Crystal  Symmetry  System  Theory  Result  measured
RbCs$_{5}$Cl$_{6}$  P-3m1  oxygen dopant on a chlorine site ($\mathrm{O_{Cl}}$) (site 3 of 3), 1 in 18  DFT-PBEsol  lattice constant a 4.813 Å; lattice constant c 23.48 Å; mean distance from the doped site to its 6 nearest neighbours 3.201 Å; change in volume per atom -1.836 %  -
SnPbSe$_{3}$  P3m1  -  rev-vdW-DF2  lattice constant a 4.018 Å; lattice constant c 9.848 Å; density 6.787 g/cm³; mean distance to the nearest neighbour 2.809 Å; mean spacing of the layers 9.848 Å  -
PbSe  I4/mmm  -  rev-vdW-DF2  lattice constant a 4.367 Å; lattice constant c 6.153 Å; density 8.101 g/cm³; mean distance to the nearest neighbour 3.076 Å; mean distance from Pb to its 6 nearest neighbours 3.084 Å  PbSe (rock salt, Fm-3m): density 8.26 g/cm³
Hf$_{2}$AsO$_{2}$Cl  P2$_{1}$  -  DFT-PBE  lattice constant a 5.660 Å; lattice constant b 5.748 Å; lattice constant c 5.983 Å; density 8.532 g/cm³; mean distance to the nearest neighbour 2.244 Å; β of the conventional cell 93.04 °  -
ZrBaO$_{3}$  Cmmm  indium dopant on a zirconium site ($\mathrm{In_{Zr}}$), under +0.8% of biaxial strain in the (110) plane, 25% In  DFT-PBE  lattice constant a 5.986 Å; lattice constant b 6.027 Å; lattice constant c 4.262 Å; mean distance from the doped site to its 6 nearest neighbours 2.180 Å; change in volume per atom 0.645 %  -
Al$_{2}$Ga$_{4}$N$_{3}$As$_{3}$  P3m1  -  DFT-r2SCAN  lattice constant a 3.599 Å; lattice constant c 17.51 Å  -
Al$_{3}$Ga$_{2}$InP$_{6}$  Cm  -  DFT-PBEsol  lattice constant a 6.769 Å; lattice constant b 11.73 Å; lattice constant c 6.758 Å; density 3.421 g/cm³; mean distance to the nearest neighbour 2.371 Å; β of the conventional cell 109.5 °  -
NaOH  -  isolated sheet  DFT-r2SCAN  lattice constant a 4.294 Å; height between the outermost atoms 3.642 Å  -
MgZnO2  C2/m  -  DFT-PBEsol  lattice constant a 9.951 Å; lattice constant b 3.002 Å; lattice constant c 5.183 Å  -
wurtzite CdO  -  -  DFT-PBEsol  lattice constant a 3.638 Å; lattice constant c 5.686 Å  -
WTaS$_{4}$  P-6m2  -  rev-vdW-DF2  lattice constant a 3.244 Å; lattice constant c 12.28 Å  -
PbSnSe2Te  R3m  -  rVV10  lattice constant a 4.236 Å; lattice constant c 29.11 Å; density 6.732 g/cm³; mean distance to the nearest neighbour 2.949 Å; mean spacing of the layers 9.705 Å  -